Calculated properties

RPBE run on Cl diffusion along the coincidence interface of Cu(001) with TiN(001), 13:9 supercell match, relative rotation 33.7°, with the strain (1.5% and 1.5%) applied to TiN (remark: the same calculation in r2SCAN missed its lab check; an idealized interface; may depend on the cell's width) finished: activation energy in the easiest direction minus the bulk value = -0.61 eV, lowest grain-boundary diffusion activation energy relative to bulk, including the segregation energy = -2.30 eV
RPBE run on Mn migration along the Σ9 (114)[1-10] symmetrical tilt grain boundary in fcc Cu (remark: the same calculation in r2SCAN missed its lab check; may depend on the cell's width) finished: activation energy in the easiest direction minus the bulk value = -0.27 eV, lowest grain-boundary diffusion activation energy relative to bulk, including the segregation energy = -0.45 eV
r2SCAN meta-GGA run on Al transport along the symmetric Σ13 (510)[001] tilt grain boundary in bcc Mo (remark: this method missed its lab check; may depend on the cell's width) finished: activation energy in the easiest direction minus the bulk value = -1.78 eV, lowest grain-boundary diffusion activation energy relative to bulk, including the segregation energy = -2.08 eV
DFT (PBEsol) run on phosphorus diffusion along the CSL heterointerface of Cu(111) and β-phase Si3N4(0001), 9:1 supercell match, relative rotation 0°, with the strain (-0.3% and -0.3%) applied to Si3N4 (remark: the same calculation in r2SCAN missed its lab check; an idealized interface; may depend on the cell's width) finished: activation energy in the easiest direction minus the bulk value = 0.06 eV, lowest grain-boundary diffusion activation energy relative to bulk, including the segregation energy = -0.42 eV
RPBE+D4 run on O diffusion along the coincidence interface of Mo(110) with two sheets of graphene, coincidence lattice of 16:22 surface meshes, azimuthal rotation 6.2°, graphene strained by -0.1% and -2.6% (remark: the same calculation in r2SCAN missed its lab check; an idealized interface; its electronic state is unsure; its dispersion energy is unsure; the path in the bulk is nearly flat, and its top is unsure) finished: activation energy in the easiest direction minus the bulk value = 1.37 eV, lowest grain-boundary diffusion activation energy relative to bulk, including the segregation energy = -2.00 eV